crystal & symmetry & method & remark & hole effective mass (harmonic mean over directions) [m_0] \\
\hline
InGaTe$_{2}$ & P3m1, #156 & PBEsol+D3(BJ) & doubtful: the gap is so narrow that the bands may be inverted & 0.117 \\